First-principles data

In3Sb2As (space group No. 119) by r2SCAN meta-GGA → enthalpy of formation -0.27 eV atom⁻¹
PbCd4S5 (space group I4/mmm) by HSE06 hybrid DFT → calculated E_gap 0.00 eV
TaCdZnN3 (space group No. 8) by B3PW91 → calculated minimum vertical band gap 3.344 eV, median optical transition energy E_med 7.549 eV
Bi2Sb2Se3Te3 (space group No. 166), R-3m-ordered, unlike-pair fraction 20% by AK13 → direction-averaged hole mass m_h (harmonic mean) 0.302 m0
zinc metatitanate (space group No. 140) by HSE06 hybrid DFT → calculated minimum vertical band gap 3.141 eV [lab value: ZnTiO3 (R-3): band gap 3.06 eV]
CdAl7Ir2Ca2 (space group No. 10) by DFT (PBEsol) → bulk modulus B 82 GPa
MoSr2CdO5 (space group No. 71) by r2SCAN meta-GGA → V/N 16.0 Å3/atom
SnInBa2P (space group No. 11) by HSE06 hybrid DFT → calculated minimum vertical band gap 0.424 eV
Ca2Sr2SiGe (space group P-4m2) by HSE06 hybrid DFT → enthalpy of formation -0.51 eV atom⁻¹
AlCsS2 (space group No. 166) by WC → conduction-band effective mass 0.42 m0
Zr6Ge2N (space group No. 162), +2% (11-20) biaxial strain, out-of-plane dimension fixed by r2SCAN meta-GGA → DOS near E_F (about ±0.2 eV) 0.818 states/eV per atom, strain energy 11.98 meV/atom, ⟨σ_∥⟩ (tension positive) 4.444 GPa
Al3Ga2As4Sb (space group No. 44) by PET-OMat-S (machine-learned potential) → enthalpy of formation -0.35 eV atom⁻¹